Formula  Space group  Theory  Net moment [μB/atom]
Cu2MnZrS4  Fmm2  PBEsol+SOC  0.00